Compound, System, Method, Remark, Result
oxygen vacancy in amorphous indium–gallium–zinc oxide (In:Ga:Zn atomic ratio 1:2:1), mean over samples, HSE06 (relaxed in HSE06), a learned potential made the glass; not checked against measurements, long-range migration barrier from the deepest site (charge +2) 1.57 eV
interstitial hydrogen in amorphous gallium zinc oxide (Ga:Zn = 2:1), independent structural model 3 with 168 atoms, HISS, "a learned potential made the glass; the activation energy is too high, to judge by measurements", long-range migration barrier from the deepest site (charge +1) 1.54 eV
an O vacancy in amorphous In-Ga-Zn oxide (In:Ga:Zn = 3:2:1), 174-atom sample no. 2, HSE06 (relaxed in HSE06), a learned potential made the glass; not checked against measurements; the highest saddle's energy is only estimated; corrected for the glass's own relaxation, long-range migration barrier from the deepest site (charge +2) 1.45 eV
H interstitial in amorphous InGaZnO₄ (cooling rate 3 K/ps), independent structural model 1 with 168 atoms, r²SCAN, "a learned potential made the glass; the activation energy is too high, to judge by measurements; corrected for the glass's own relaxation", long-range migration barrier from the deepest site (charge +1) 1.38 eV
H at an interstitial site in a-Ga₂O₃, independent structural model 2 with 180 atoms, HSE06 (relaxed in HSE06), "a learned potential made the glass; the activation energy is too high, to judge by measurements", long-range migration barrier from the deepest site (charge +1) 1.22 eV
interstitial H in amorphous In-Ga-Zn oxide (In:Ga:Zn = 5:1:3), 168-atom sample no. 1, DD-PBE0, "a learned potential made the glass; the activation energy is too high, to judge by measurements", long-range migration barrier from the deepest site (charge +1) 1.34 eV
an O vacancy in amorphous In-Ga oxide (In:Ga = 2:1), mean over samples, HISS, a learned potential made the glass; not checked against measurements, long-range migration barrier from the deepest site (charge +2) 1.56 eV
an O vacancy in amorphous In-Ga oxide (In:Ga = 1:2), 180-atom sample no. 5, HSE, a learned potential made the glass; not checked against measurements, long-range migration barrier from the deepest site (charge +2) 1.18 eV